With r2SCAN+D3(BJ), we obtain for Te substituting for I in a sheet of RhClI2 (1 in 16) (remark: doubtful: it includes the strain energy of another functional's geometry) a substitutional energy of 0.84 eV.

With DFT (PBEsol), we obtain for P substituting for N in CaRuBN [P4/nmm] (1 in 8) a substitutional energy of -0.50 eV.